Simulation summary

[rev-vdW-DF2] reaction Ru(C2H5)Cp(CO)2* + O* → Ru(C2H5)Cp(CO)* + CO2* on Ru(10-15) (remark: this method puts whole depositions too far uphill): surface reaction energy ΔE, each adsorbate in its own cell = -0.78 eV
[ωB97M-V//ωB97X-D3(BJ)] gas-phase dissociation C3F8⁺ → n-C3F7 + F⁺, parent molecule: octafluoropropane (remark: not checked against measurements): dissociation energy D_0 = 10.56 eV